PbHg4SeTe4 (Imm2) / HSE / theoretical smallest direct gap: 1.133 eV / hole mass (harmonic mean over directions): 2.074 m_e
YScRh2Te2 (P-4m2) / evGW@r2SCAN / theoretical smallest direct gap: 0.595 eV
Mo3Se2Te4 (P3m1) / LDA / theoretical smallest direct gap: 0.490 eV
MgPb3Se4 (P-43m) / LDA / theoretical smallest direct gap: 0.903 eV